1T-tantalum(IV) selenide in P3̄m1 was studied in vdW-DF-cx, where its density of states within about 0.4 eV of the Fermi energy equals 0.503 states/eV per atom.
A neutral vacancy on the Ag sublattice (V(Ag)) (site 4 of 4) in triclinic Ag-Al compound Ag₇Al in P1̄ (24-atom supercell) was studied in r²SCAN+rVV10, where its density of states within about 0.4 eV of the Fermi energy equals 0.270 states/eV per atom.
O substituting for C in YCoC in P42/mmc (1 in 8) was studied in rMS-RPBEl, where its density of states within about 0.4 eV of the Fermi energy equals 0.489 states/eV per atom, its spin polarisation near the Fermi level equals -30.59 % and its largest local magnetic moment (spin contribution) equals 1.460 μ_B.
A Pb atom occupying a Hf lattice site (Pb(Hf)) in rhombohedral hafnium tantalum niobium carbide HfTa₂NbC₄ in R3m (site fraction 1/4) was studied in WC, where its density of states within about 0.4 eV of the Fermi energy equals 0.327 states/eV per atom.